cubic Al (Fm-3m) (constant hydrostatic P = −2 GPa, tension ∥ [100], other σij relaxed, σ and ε referenced to the state under P alone) was studied in r²SCAN (remark: past the first instability in r2SCAN), where its length of the most stretched Al–Al bond at 20% tensile strain equals 3.094 Å, its length of the most stretched Al–Al bond at 22.5% tensile strain equals 3.132 Å, its length of the most stretched Al–Al bond at 25% tensile strain equals 3.170 Å, its length of the most stretched Al–Al bond at 27.5% tensile strain equals 3.209 Å, its length of the most stretched Al–Al bond at 30% tensile strain equals 3.247 Å and its length of the most stretched Al–Al bond at 32.5% tensile strain equals 3.287 Å.